Relaxed structures from a DFT study of these cases:
- an O vacancy with added 2 H near the interface of orthorhombic Hf0.5Zr0.5O2(100) on amorphous SiO2
- an O vacancy near the interface of orthorhombic Hf0.5Zr0.5O2(100) on amorphous SiO2

They can include metastable forms and reference structures, such as a clean host or a free molecule. Learned potentials proposed many of the starting structures, and made any amorphous part.

A periodic cell (H2Hf25O173Si37Zr25), relaxed in r2SCAN:
262
Lattice="11.3069 0 0 0.0483 11.343 0 0 0 25.8547" pbc="T T T"
O 11.182 10.258 0.02
O 2.899 5.985 0.144
O 6.731 1.047 0.151
O 4.968 7.639 0.228
O 9.305 1.841 0.255
O 0.376 6.752 0.267
O 7.287 8.83 0.251
O 2.446 10.883 0.349
O 4.898 4.1 0.39
Zr 9.127 4.084 0.917
Zr 2.426 1.816 0.961
Hf 1.112 4.96 0.956
Hf 3.554 9.249 1.006
Zr 11.297 8.574 1.145
Hf 5.923 2.752 1.34
Zr 4.652 5.817 1.286
Hf 8.249 7.359 1.35
Zr 6.829 10.678 1.268
Hf 10.464 0.587 1.428
O 8.797 10.716 1.737
O 4.26 1.58 1.785
O 10.925 3.657 1.824
O 6.613 6.168 1.828
O 1.861 8.42 1.858
O 7.69 3.299 2.415
O 5.32 10.066 2.405
O 0.929 1.065 2.468
O 2.03 3.379 2.465
O 9.913 7.903 2.514
O 3.191 5.56 2.642
O 8.908 5.581 2.56
O 4.162 7.893 2.643
O 6.488 1.002 2.742
O 11.04 10.204 2.673
O 0.696 6.111 2.919
O 5.287 4.021 2.994
O 7.49 8.633 2.954
O 3.005 10.72 3.038
O 9.781 1.596 3.104
Zr 4.593 0.49 3.615
Zr 0.259 2.831 3.616
Zr 7.064 5.098 3.628
Zr 2.424 7.314 3.603
Zr 9.262 9.674 3.696
Hf 5.653 8.573 3.945
Hf 7.947 1.794 4.011
Hf 3.429 4.06 4.012
Hf 10.302 6.282 3.995
Hf 1.249 10.864 3.977
O 3.498 1.972 4.468
O 10.328 4.225 4.511
O 5.815 6.509 4.452
O 1.242 8.771 4.492
O 8.088 11.077 4.519
O 0.502 1.264 5.042
O 9.573 8.069 5.034
O 5.063 10.319 5.033
O 7.293 3.54 5.053
O 2.75 5.798 5.115
O 1.676 3.539 5.241
O 8.463 5.815 5.207
O 6.182 1.279 5.341
O 3.94 8.068 5.256
O 10.707 10.363 5.271
O 4.681 4.237 5.721
O 0.178 6.501 5.712
O 6.96 8.793 5.668
O 2.464 11.063 5.727
O 9.164 1.998 5.758
Zr 2.302 1.784 6.29
Zr 9.101 4.068 6.289
Zr 4.57 6.331 6.273
Zr 0.07 8.612 6.262
Zr 6.849 10.871 6.285
Hf 10.364 0.614 6.609
Hf 8.122 7.411 6.577
Hf 3.648 9.663 6.61
Hf 5.855 2.862 6.663
Hf 1.36 5.12 6.654
O 6.426 6.22 7.105
O 1.921 8.539 7.132
O 4.13 1.726 7.195
O 10.943 3.96 7.167
O 8.677 10.82 7.17
O 0.818 1.117 7.62
O 9.881 7.947 7.636
O 7.615 3.425 7.726
O 3.14 5.644 7.7
O 5.397 10.224 7.667
O 8.78 5.677 7.835
O 11.035 10.204 7.839
O 4.273 7.969 7.869
O 6.516 1.152 7.996
O 1.981 3.383 7.953
O 0.745 6.262 8.346
O 7.505 8.549 8.329
O 9.752 1.743 8.427
O 5.229 3.942 8.435
O 3.051 10.8 8.389
Zr 6.939 5.217 8.908
Zr 2.496 7.425 8.88
Zr 9.203 9.741 8.895
Zr 4.73 0.633 8.976
Zr 0.156 2.877 8.956
Hf 10.198 6.425 9.175
Hf 1.202 10.825 9.157
Hf 3.415 4.031 9.348
Hf 5.696 8.705 9.291
Hf 7.922 1.922 9.361
O 5.676 6.598 9.689
O 1.214 8.772 9.677
O 10.304 4.362 9.828
O 3.501 1.962 9.995
O 8.258 11.275 9.964
O 0.592 1.203 10.148
O 9.607 8.158 10.24
O 2.708 5.814 10.278
O 5.141 10.457 10.274
O 7.281 3.708 10.431
O 8.396 5.988 10.393
O 10.699 10.382 10.381
O 1.576 3.537 10.644
O 3.882 8.194 10.558
O 6.176 1.46 10.665
O 7.013 8.96 10.943
O 11.296 6.547 11.025
O 9.159 2.217 11.148
O 4.635 4.288 11.078
O 2.271 10.85 11.166
Zr 2.146 1.567 11.534
Zr 9.03 4.295 11.505
Zr 4.459 6.396 11.452
Zr 0.127 8.672 11.468
Hf 10.01 0.435 11.69
Zr 6.727 10.97 11.712
Hf 1.203 5.251 11.841
Hf 8.236 7.576 11.839
Hf 5.919 3.06 12.127
O 6.38 6.393 12.16
O 1.828 8.197 12.332
Hf 3.357 9.489 12.308
O 10.842 4.008 12.549
O 8.464 11.13 12.59
O 0.254 1.516 12.685
O 2.99 5.797 12.88
O 9.875 8.223 12.895
O 3.454 1.149 13.021
O 8.775 5.838 12.986
O 10.987 10.352 12.951
O 5.1 10.454 13.108
O 6.068 1.306 13.187
O 7.465 3.833 13.24
O 4.607 7.745 13.206
O 1.851 3.366 13.293
Si 0.233 2.904 13.499
O 7.273 8.328 13.52
O 4.547 3.52 13.627
Si 6.113 7.254 13.581
Si 4.754 0.569 13.825
O 0.742 5.917 13.772
Si 10.32 9.324 14.036
Si 7.844 5.173 14.17
Si 2.2 6.295 14.244
O 2.689 9.905 14.157
Si 3.145 3.465 14.336
O 6.51 6.044 14.626
O 0.298 8.75 14.818
O 11.055 2.792 14.979
O 9.196 9.672 15.132
O 2.855 4.963 15.172
O 2.512 7.507 15.226
Si 1.849 9.023 15.2
O 4.661 0.753 15.445
O 2.747 2.43 15.501
O 8.769 5.019 15.469
O 0.365 0.448 16.077
H 2.863 4.946 16.142
Si 10.933 1.879 16.344
Si 3.981 1.884 16.426
O 9.5 7.424 16.421
O 9.405 1.578 16.628
O 4.814 3.283 16.591
Si 9.205 9.015 16.64
Si 9.466 5.833 16.708
O 1.774 9.656 16.691
O 10.925 5.204 17.02
O 7.281 2.829 17.115
Si 0.536 10.599 17.184
O 7.781 9.179 17.427
O 10.462 9.738 17.391
O 0.385 2.748 17.489
Si 5.992 3.526 17.71
O 3.539 1.433 17.915
Si 8.574 2.164 18.009
O 6.122 5.101 18.107
O 8.661 5.566 18.061
Si 11.293 4.141 18.235
O 7.888 0.67 18.53
O 0.843 0.003 18.568
Si 7.352 5.775 18.947
Si 7.104 8.918 18.909
O 5.474 2.753 19.037
O 1.357 4.667 18.965
O 7.225 7.346 19.196
O 5.506 9.169 19.24
H 10.329 4.127 19.316
Si 4.167 1.884 19.375
O 1.61 7.14 19.709
Si 8.392 0.021 19.903
O 7.924 9.817 19.969
Si 0.278 11.036 20.03
O 9.987 0.003 20.085
O 4.6 0.558 20.16
O 0.545 9.47 20.247
Si 1.528 5.619 20.25
O 3.254 2.726 20.448
O 7.522 5.082 20.389
O 3.155 9.046 20.602
Si 1.661 8.424 20.692
Si 4.776 8.957 20.691
O 2.913 5.263 20.987
O 0.97 0.564 21.16
O 7.865 0.829 21.198
O 5.219 4.204 21.287
O 5.204 7.544 21.373
Si 3.666 3.936 21.484
O 0.403 5.58 21.453
Si 6.711 4.605 21.69
Si 4.704 0.264 21.754
O 5.251 10.076 21.777
O 1.173 7.967 22.176
O 7.443 3.294 22.274
O 3.267 0.42 22.429
Si 7.269 1.694 22.379
O 5.704 1.28 22.521
Si 1.696 0.696 22.576
Si 0.552 6.57 22.747
O 6.571 5.8 22.785
Si 5.517 7.027 22.873
O 3.404 3.705 23.075
O 1.419 2.162 23.206
O 10.479 6.641 23.6
O 4.159 6.643 23.656
O 1.207 10.94 23.66
O 8.075 1.336 23.756
O 1.677 6.119 23.813
O 6.222 8.207 23.755
Si 2.552 2.861 24.161
Si 2.862 6.889 24.624
O 3.344 1.732 24.993
O 2.683 8.424 25.125
Si 7.927 1.866 25.248
Si 10.234 6.392 25.206
Si 5.907 8.663 25.247
Si 1.133 11.092 25.247
O 1.906 3.568 25.531
O 10.717 4.753 25.519
O 7.449 3.373 25.617
O 5.223 10.085 25.627
O 0.599 1.212 25.797
O 8.672 5.859 25.776
O 9.712 7.941 25.785

A periodic cell (H2Hf25O173Si37Zr25, charge +2), relaxed in r2SCAN:
262
Lattice="11.3069 0 0 0.0483 11.343 0 0 0 25.8547" pbc="T T T"
O 9.675 7.999 0
O 11.178 10.293 0.032
O 2.864 6.024 0.143
O 6.722 1.077 0.153
O 4.934 7.673 0.228
O 9.296 1.875 0.268
O 0.333 6.784 0.31
O 7.254 8.848 0.272
O 4.866 4.115 0.407
O 2.441 10.934 0.36
Zr 2.431 1.848 0.933
Zr 9.112 4.117 0.921
Hf 1.087 4.977 0.922
Hf 3.542 9.301 1.035
Zr 11.286 8.615 1.167
Hf 5.911 2.776 1.348
Zr 4.633 5.852 1.265
Zr 6.826 10.708 1.263
Hf 10.462 0.614 1.423
Hf 8.227 7.397 1.39
O 8.793 10.731 1.749
O 4.255 1.589 1.787
O 10.915 3.686 1.819
O 6.585 6.194 1.852
O 1.851 8.45 1.885
O 7.688 3.32 2.424
O 2.031 3.406 2.447
O 5.331 10.086 2.417
O 0.934 1.086 2.461
O 8.893 5.604 2.577
O 9.914 7.924 2.552
O 6.492 1.021 2.745
O 3.214 5.583 2.653
O 4.157 7.922 2.66
O 11.039 10.231 2.687
O 0.703 6.12 2.937
O 5.291 4.008 3.018
O 7.488 8.648 2.992
O 3.011 10.723 3.035
O 9.783 1.617 3.109
Zr 4.6 0.504 3.609
Zr 0.264 2.847 3.597
Zr 7.051 5.109 3.627
Zr 2.417 7.322 3.595
Zr 9.262 9.693 3.703
Hf 7.95 1.813 4.005
Hf 3.427 4.069 3.998
Hf 10.3 6.295 3.991
Hf 5.644 8.586 3.953
Hf 1.257 10.88 3.97
O 3.491 1.975 4.472
O 10.327 4.235 4.518
O 5.809 6.522 4.474
O 1.255 8.786 4.522
O 8.095 11.098 4.541
O 0.506 1.272 5.031
O 5.062 10.33 5.045
O 7.298 3.551 5.066
O 2.752 5.804 5.119
O 9.573 8.082 5.059
O 1.671 3.548 5.23
O 8.457 5.829 5.216
O 6.171 1.29 5.337
O 3.935 8.076 5.286
O 10.707 10.369 5.275
O 4.682 4.24 5.723
O 0.179 6.511 5.721
O 6.958 8.805 5.695
O 2.47 11.066 5.738
O 9.165 2.01 5.768
Zr 0.074 8.611 6.25
Zr 2.31 1.789 6.271
Zr 9.104 4.082 6.272
Zr 4.579 6.329 6.262
Zr 6.847 10.882 6.275
Hf 10.361 0.618 6.582
Hf 5.865 2.87 6.649
Hf 1.368 5.123 6.632
Hf 8.127 7.418 6.572
Hf 3.651 9.666 6.616
O 6.431 6.236 7.119
O 4.139 1.739 7.219
O 10.948 3.966 7.176
O 1.904 8.59 7.205
O 8.675 10.821 7.194
O 0.81 1.107 7.593
O 7.629 3.428 7.734
O 3.144 5.638 7.695
O 9.878 7.954 7.666
O 5.402 10.221 7.682
O 8.789 5.679 7.841
O 11.031 10.186 7.83
O 1.994 3.367 7.924
O 4.264 7.972 7.904
O 6.539 1.143 7.993
O 0.753 6.278 8.338
O 9.764 1.73 8.442
O 5.254 3.959 8.42
O 7.509 8.549 8.363
O 3.067 10.819 8.413
Zr 0.159 2.873 8.908
Zr 6.951 5.235 8.894
Zr 2.503 7.399 8.886
Zr 9.197 9.731 8.876
Zr 4.751 0.622 8.96
Hf 1.202 10.768 9.091
Hf 10.21 6.422 9.173
Hf 7.933 1.942 9.338
Hf 3.439 4.015 9.296
Hf 5.698 8.694 9.302
O 5.687 6.609 9.706
O 10.335 4.372 9.842
O 1.29 8.78 9.795
O 3.542 1.944 10.033
O 8.298 11.281 10.02
O 0.648 1.145 10.091
O 2.725 5.761 10.249
O 9.631 8.162 10.29
O 5.143 10.445 10.295
O 7.305 3.722 10.424
O 8.412 6.001 10.412
O 10.718 10.367 10.366
O 6.203 1.46 10.648
O 1.563 3.475 10.573
O 3.853 8.16 10.638
O 4.671 4.274 11.028
O 0.063 6.571 10.988
O 7.026 8.968 10.969
O 9.155 2.22 11.153
O 2.37 10.848 11.293
Zr 2.102 1.53 11.431
Zr 9.043 4.307 11.511
Zr 4.475 6.339 11.46
Zr 0.068 8.675 11.452
Hf 9.946 0.411 11.659
Zr 6.756 10.977 11.671
Hf 1.201 5.173 11.77
Hf 8.231 7.569 11.877
Hf 5.991 3.089 12.075
O 6.384 6.377 12.19
Hf 3.44 9.462 12.362
O 10.855 3.976 12.514
O 0.237 1.467 12.62
O 1.817 8.117 12.589
O 8.454 11.115 12.638
O 2.94 5.835 12.835
O 9.888 8.198 12.939
O 10.975 10.327 12.914
O 8.796 5.835 13.015
O 5.059 10.522 13.116
O 6.098 1.331 13.171
O 1.861 3.283 13.21
O 4.612 7.749 13.235
O 3.466 1.353 13.258
O 7.509 3.827 13.254
Si 0.232 2.853 13.429
O 4.603 3.617 13.533
O 7.259 8.319 13.547
O 0.683 5.963 13.627
Si 6.111 7.23 13.619
Si 1.984 6.863 13.731
Si 4.853 0.599 13.9
Si 3.278 2.893 13.968
Si 10.316 9.339 14.049
Si 7.867 5.169 14.202
O 2.727 9.95 14.202
O 6.526 6.027 14.653
O 11.023 2.738 14.898
O 0.306 8.851 14.87
O 2.44 7.518 15.137
O 9.181 9.677 15.138
Si 1.875 9.077 15.258
O 4.757 0.834 15.495
O 2.932 2.643 15.505
O 8.757 5.021 15.533
O 0.437 0.447 16.029
Si 11.143 1.928 16.308
Si 4.139 2.058 16.445
O 9.446 7.435 16.491
O 5.181 3.284 16.571
Si 9.528 5.834 16.736
Si 9.199 9.035 16.655
O 9.657 1.702 16.838
O 11.053 5.317 16.782
O 1.799 9.672 16.763
H 2.49 5.858 17.091
O 2.328 4.918 17.214
Si 0.541 10.629 17.191
O 0.703 2.868 17.27
O 7.588 3.059 17.441
O 10.461 9.784 17.375
O 7.79 9.264 17.453
Si 0.831 4.445 17.615
Si 6.148 3.643 17.82
O 3.641 1.604 17.908
Si 8.707 2.1 18.077
O 6.29 5.221 18.148
O 8.893 5.472 18.176
O 0.753 0.136 18.539
O 8.012 0.747 18.631
Si 7.133 8.903 18.921
Si 7.553 5.802 19.02
O 5.588 2.836 19.104
H 9.472 2.768 19.138
O 0.579 4.542 19.212
O 7.518 7.381 19.232
O 5.516 8.992 19.177
Si 4.266 1.952 19.391
O 1.328 7.005 19.681
Si 8.405 0.006 20.016
O 7.809 9.878 20.017
Si 0.293 11.036 20.015
O 4.688 0.584 20.113
O 0.63 9.477 20.066
O 10.035 11.252 20.158
Si 1.144 5.528 20.34
O 3.135 8.784 20.447
O 3.32 2.732 20.455
O 7.561 5.081 20.459
Si 1.591 8.321 20.591
Si 4.744 8.81 20.614
O 2.591 5.145 20.931
O 0.951 0.554 21.159
O 7.905 0.92 21.225
O 5.087 4.496 21.2
O 5.24 7.462 21.361
Si 3.585 4.009 21.455
O 0.149 5.61 21.617
Si 4.685 0.187 21.694
Si 6.607 4.668 21.7
O 5.147 9.981 21.662
O 1.075 8.009 22.102
O 3.247 0.373 22.349
O 7.187 3.284 22.27
Si 7.198 1.689 22.419
Si 1.697 0.697 22.564
O 5.698 1.109 22.551
Si 0.446 6.676 22.806
O 6.542 5.801 22.861
Si 5.493 7.038 22.903
O 3.419 3.756 23.057
O 1.452 2.18 23.162
O 4.104 6.702 23.654
O 10.4 6.804 23.677
O 1.207 10.963 23.666
O 8.067 1.404 23.764
O 1.61 6.234 23.829
O 6.184 8.247 23.757
Si 2.561 2.896 24.132
Si 2.821 6.958 24.64
O 3.353 1.769 24.969
O 2.646 8.486 25.159
Si 7.918 1.907 25.263
Si 10.186 6.454 25.255
Si 5.88 8.696 25.254
Si 1.129 11.124 25.25
O 1.891 3.601 25.493
O 10.684 4.801 25.507
O 7.433 3.411 25.636
O 5.205 10.121 25.641
O 0.593 1.249 25.789
O 8.64 5.905 25.812

A periodic cell (H2Hf25O173Si37Zr25, charge +1, net moment 1 μB), relaxed in r2SCAN:
262
Lattice="11.3069 0 0 0.0483 11.343 0 0 0 25.8547" pbc="T T T"
O 9.68 8.005 0.018
O 11.188 10.282 0.031
O 6.729 1.073 0.143
O 2.872 6.008 0.166
O 4.944 7.647 0.222
O 9.302 1.882 0.267
O 0.335 6.785 0.327
O 7.26 8.837 0.254
O 4.868 4.109 0.4
O 2.45 10.921 0.358
Zr 2.429 1.849 0.93
Zr 9.111 4.126 0.931
Hf 1.089 4.971 0.92
Hf 3.555 9.289 1.028
Zr 11.292 8.618 1.189
Zr 4.646 5.836 1.287
Zr 6.831 10.698 1.254
Hf 10.465 0.618 1.424
Hf 5.916 2.777 1.351
Hf 8.231 7.404 1.404
O 8.795 10.74 1.737
O 4.254 1.593 1.772
O 10.916 3.687 1.814
O 6.597 6.194 1.853
O 1.864 8.452 1.873
O 7.693 3.326 2.423
O 2.033 3.42 2.431
O 5.327 10.095 2.402
O 0.939 1.097 2.456
O 8.901 5.613 2.581
O 9.915 7.934 2.565
O 6.491 1.03 2.737
O 3.222 5.596 2.67
O 4.164 7.93 2.653
O 11.038 10.245 2.686
O 0.709 6.128 2.937
O 5.293 4.026 3.004
O 7.486 8.672 2.976
O 3.013 10.734 3.038
O 9.788 1.622 3.106
Zr 4.6 0.515 3.609
Zr 0.267 2.859 3.602
Zr 7.061 5.12 3.641
Zr 2.424 7.337 3.607
Zr 9.267 9.707 3.715
Hf 7.951 1.821 4.01
Hf 3.432 4.084 4.012
Hf 10.312 6.307 4.005
Hf 5.646 8.601 3.957
Hf 1.26 10.894 3.977
O 3.496 1.989 4.465
O 10.336 4.244 4.514
O 5.822 6.54 4.466
O 1.242 8.801 4.499
O 8.086 11.107 4.53
O 0.51 1.292 5.038
O 5.064 10.349 5.048
O 7.3 3.562 5.061
O 2.755 5.821 5.123
O 9.57 8.102 5.059
O 1.681 3.562 5.233
O 8.471 5.837 5.219
O 6.178 1.306 5.336
O 3.94 8.093 5.266
O 10.71 10.394 5.276
O 4.687 4.258 5.716
O 0.183 6.529 5.721
O 6.957 8.821 5.688
O 2.469 11.085 5.731
O 9.169 2.021 5.762
Zr 2.314 1.808 6.283
Zr 9.114 4.091 6.289
Zr 4.58 6.352 6.272
Zr 0.074 8.64 6.263
Zr 6.852 10.901 6.285
Hf 10.373 0.644 6.605
Hf 1.368 5.141 6.644
Hf 8.128 7.433 6.58
Hf 3.655 9.688 6.619
Hf 5.866 2.889 6.659
O 6.439 6.237 7.108
O 1.924 8.575 7.144
O 4.14 1.75 7.213
O 10.952 3.982 7.175
O 8.681 10.85 7.176
O 0.829 1.142 7.618
O 9.889 7.969 7.65
O 7.63 3.445 7.725
O 3.147 5.665 7.688
O 5.414 10.246 7.71
O 11.039 10.224 7.839
O 1.996 3.404 7.946
O 8.798 5.699 7.851
O 4.279 7.991 7.875
O 6.525 1.172 7.986
O 0.755 6.287 8.339
O 7.513 8.569 8.341
O 9.768 1.767 8.436
O 5.251 3.978 8.423
O 3.067 10.834 8.379
Zr 6.953 5.24 8.906
Zr 2.495 7.433 8.868
Zr 9.208 9.758 8.876
Zr 4.742 0.652 8.978
Zr 0.179 2.908 8.955
Hf 1.218 10.868 9.136
Hf 10.22 6.452 9.184
Hf 7.932 1.944 9.341
Hf 3.436 4.055 9.336
Hf 5.705 8.722 9.293
O 5.708 6.647 9.687
O 1.241 8.802 9.704
O 10.365 4.408 9.866
O 3.534 1.985 10.001
O 8.251 11.281 9.967
O 0.603 1.24 10.148
O 2.741 5.827 10.245
O 9.624 8.184 10.249
O 7.311 3.72 10.416
O 8.431 5.997 10.404
O 10.702 10.414 10.373
O 5.046 10.46 10.376
O 6.191 1.464 10.635
O 1.616 3.546 10.64
O 3.869 8.213 10.555
O 7.014 8.982 10.948
O 0.094 6.641 11.026
O 9.166 2.223 11.148
O 4.681 4.314 11.052
O 2.26 10.895 11.072
Zr 0.109 8.746 11.443
Zr 2.175 1.595 11.528
Zr 9.044 4.3 11.514
Zr 4.48 6.403 11.455
Hf 10.037 0.466 11.689
Zr 6.8 10.993 11.694
Hf 1.214 5.254 11.836
Hf 8.233 7.573 11.834
Hf 5.936 3.066 12.105
Hf 3.546 9.653 12.098
O 6.414 6.369 12.159
O 1.931 8.414 12.383
O 10.865 3.995 12.539
O 8.511 11.142 12.613
O 0.271 1.495 12.677
O 2.976 5.855 12.79
O 3.497 0.906 12.938
O 9.881 8.22 12.867
O 8.809 5.831 13.003
O 11 10.338 12.959
O 6.118 1.286 13.144
O 5.226 10.383 13.149
O 7.481 3.827 13.243
O 4.649 7.746 13.172
O 1.887 3.276 13.296
Si 0.264 2.891 13.476
O 4.523 3.389 13.546
O 7.31 8.297 13.529
Si 6.132 7.239 13.58
Si 4.834 0.52 13.793
O 0.796 5.874 13.761
Si 10.31 9.298 14.023
O 2.568 9.813 13.959
Si 7.861 5.168 14.173
Si 2.28 6.143 14.294
Si 3.175 3.512 14.382
O 6.526 6.03 14.629
O 0.264 8.671 14.808
O 10.991 2.741 14.929
O 2.933 4.917 15.128
Si 1.831 8.91 15.112
O 9.198 9.634 15.138
O 2.545 7.461 15.168
O 4.749 0.671 15.41
O 2.862 2.37 15.488
O 8.757 4.987 15.499
O 0.405 0.406 16.006
Si 11.064 1.859 16.295
Si 4.109 1.839 16.374
O 5.072 3.154 16.507
O 9.454 7.378 16.494
Si 9.235 8.981 16.646
O 1.84 9.643 16.565
Si 9.526 5.775 16.712
O 9.571 1.557 16.788
O 11.05 5.244 16.801
Si 0.602 10.554 17.114
O 7.507 2.96 17.305
O 10.531 9.698 17.343
O 0.551 2.761 17.358
H 2.125 4.744 17.467
O 7.835 9.231 17.459
Si 6.078 3.558 17.713
Si 0.744 4.334 17.708
O 3.684 1.401 17.875
Si 8.611 2.021 17.998
O 6.245 5.136 18.044
O 8.849 5.394 18.13
O 0.947 11.311 18.503
O 7.891 0.715 18.641
Si 7.491 5.726 18.939
Si 7.146 8.855 18.909
H 9.367 2.738 19.032
O 5.556 2.783 19.033
O 7.454 7.305 19.166
O 5.532 8.984 19.189
Si 4.275 1.849 19.342
O 0.418 4.475 19.292
O 1.26 6.936 19.706
O 7.863 9.806 20.01
Si 0.309 10.97 19.956
Si 8.461 11.303 19.978
O 10.056 11.283 19.95
O 4.752 0.534 20.125
O 0.551 9.4 20.126
O 3.299 2.643 20.377
O 7.492 5.012 20.382
Si 1.066 5.464 20.372
O 3.106 8.728 20.378
Si 1.566 8.26 20.589
Si 4.715 8.762 20.596
O 2.531 5.04 20.88
O 0.922 0.484 21.137
O 5.038 4.426 21.143
O 7.979 0.819 21.257
O 5.202 7.413 21.347
Si 3.542 3.915 21.393
Si 6.559 4.596 21.635
Si 4.685 0.137 21.702
O 0.128 5.568 21.685
O 5.075 9.914 21.681
O 1.131 7.952 22.126
O 7.15 3.207 22.186
O 3.238 0.392 22.313
Si 7.221 1.621 22.405
Si 1.676 0.662 22.54
O 5.738 1.003 22.566
O 6.511 5.728 22.801
Si 0.46 6.65 22.846
Si 5.48 6.98 22.886
O 3.39 3.679 23
O 1.407 2.143 23.138
O 4.101 6.645 23.654
O 10.412 6.83 23.701
O 6.189 8.177 23.746
O 1.221 10.934 23.662
O 8.09 1.418 23.763
O 1.613 6.189 23.868
Si 2.524 2.861 24.107
Si 2.835 6.927 24.656
O 3.321 1.741 24.946
O 2.668 8.463 25.145
Si 5.887 8.663 25.24
Si 1.139 11.11 25.249
Si 7.925 1.911 25.264
Si 10.189 6.463 25.274
O 1.88 3.592 25.465
O 10.682 4.807 25.506
O 7.435 3.413 25.634
O 5.213 10.094 25.613
O 0.597 1.236 25.78
O 8.641 5.912 25.816
